Computed values

gaseous MoCl2(CO)3, name: tricarbonyldichloromolybdenum | B2GP-PLYP-D3(BJ)//ωB97X-D3(BJ) (remark: not checked against measurements) | vertical detachment energy of the anion: 4.07 eV
reaction Rh(Me-amd)(CO)* → Rh(Me-amd)* + CO* on Al/Rh-terminated RhAl(110), Me-amd: N,N'-dimethylacetamidinate | optB88-vdW//rev-vdW-DF2 (remark: this method puts whole depositions too far uphill) | reaction energy with each species adsorbed separately: 0.57 eV
magnesium- and zirconium-codoped wurtzite GaN, with 16.7% and 16.7% of cation sites occupied, respectively, (0001) film, equibiaxial strain +2%, one SQS realization, cell contents Ga$_{32}$Mg$_{8}$Zr$_{8}$N$_{48}$ | r2SCAN+rVV10 (remark: this method missed its lab check) | basal-plane high-frequency permittivity ε$_{∞}$,11, 3 ∥ c: 5.85 | optical dielectric constant along the c-axis: 5.96
PbCa in P4/mmm, relaxed using the r2SCAN functional | r²SCAN (remark: the lattice has imaginary phonons at 295 K in one or more functionals) | specific Sharvin conductance, (001) plane: 0.212 ×10¹⁵ S/m² | specific Sharvin conductance, (100) plane: 0.542 ×10¹⁵ S/m² | specific Sharvin conductance, (110) plane: 0.633 ×10¹⁵ S/m² | specific Sharvin conductance, (101) plane: 0.478 ×10¹⁵ S/m² | specific Sharvin conductance, (111) plane: 0.589 ×10¹⁵ S/m²
3C-SiC in F-43m, In on C's site, charge +2, 3 unpaired electrons, no free-carrier scattering, 1e20 defects/cm³ | r2SCAN + T-matrix and Boltzmann transport (remark: this method missed its lab check on dopants that give free carriers; the defect's scattering is probably a little low; leaves out scattering by the defect's spin or reorientation; may not be converged in the phonon mesh) | suppression of the phonon thermal conductivity at 300 K: 64 % | 1/κ$_{defective}$ − 1/κ$_{pristine}$ at 300 K: 3.5 m K/kW
otherwise H-terminated Si(001)-2×1, band of the antisymmetric B-Cl stretch of Cl bonded to B (one mode per cell) at the reacting site after the step BCl3(g) → BCl2* + Cl* (at the two atoms of one dimer (bare Si and bare Si)), cell area 2.4 nm² | PBEsol (remark: the product may have lower forms) | average bond length for the stretching mode: 1.745 Å
an adatom of K on free-standing monolayer 2H-MoSe2 | rev-vdW-DF2 (remark: depends on the cell's size; a carrier spreads over the cell; not checked against measurements) | formation energy for charge state q = 0, with μ_K from body-centered cubic K: -0.55 eV
anatase TiO2 with 1 Sr for Ti and 1 O vacancy in 8 formula units, lowest arrangement found, stress-free, space group P1, the ideal anatase cell's axes a ≤ b | PBEsol (remark: not checked against measurements; the anatase cell is probably only metastable; the anatase cell is partly reconstructed; includes local shifts around the defects) | average polar displacement of Ti along a: 0.088 Å | avg. Ti polar shift ∥ b: 0.097 Å | mean polar displacement Δ_Ti along c: 0.163 Å | ionic polarisation using formal charges: 31.7 μC/cm2